Computed values

r²SCAN run on InAlO3 (R32) finished: heat of formation = -2.52 eV atom⁻¹
vdW-DF-cx run on ZrPtP2F2 (Pm) (remark: doubtful: it includes the strain energy of another functional's geometry) finished: heat of formation = -1.62 eV atom⁻¹
optB88-vdW run on Ta2O5 (Pmmn) finished: heat of formation = -3.15 eV atom⁻¹ [lab value: Ta2O5 (phase not stated): formation enthalpy = -2060 kJ/mol]
PBEsol run on GaAlN2 (P3m1) finished: heat of formation = -1.07 eV atom⁻¹
PET-MAD-S 1.6 (machine-learned potential) run on Ti2Si4C5 (R-3m) (remark: doubtful: it includes the strain energy of another functional's geometry) finished: heat of formation = -0.31 eV atom⁻¹
PBE run on RbAgGeF6 (P3m1) finished: heat of formation = -2.31 eV atom⁻¹
PET-MAD-S 1.6 (machine-learned potential) run on Y6ScInN8 (C2/m) finished: heat of formation = -1.76 eV atom⁻¹
PBE run on MgZn4O5 (R-3m) finished: heat of formation = -1.58 eV atom⁻¹